Computed values

DFT (PBEsol) predicts that Al6N5P (space group P3m1) (-2% biaxial strain in the (0001) plane) has a D(E) averaged from about 0.4 eV below to about 0.4 eV above E_F of 0.120 states/eV per atom and a mean in-plane stress σ_∥ (positive = tensile) of -5.076 GPa.